Simulation summary

## EuBi2S4 (Pnma), (101) surface, ending in 2 S over Bi and Eu
r²SCAN results
moment within spheres of topmost atoms (Eu): 6.63 μB

## corundum (Al2O3), C_O-Si_Al complex
HSE06 results
binding energy (positive if they attract) (Fermi level at mid-gap): 1.47 eV
binding energy (positive if they attract) (between neutral defects): 5.37 eV

## BiTa7O19 (P-6c2)
r2SCAN with HSE06 band edges results
remark: only lower bounds
p type limit above valence band: 1.61 eV

## CaZnGe (P63/mmc, hexagonal), (10-10) face, ZnGe termination above ZnGe
r²SCAN results
work function: 4.8 eV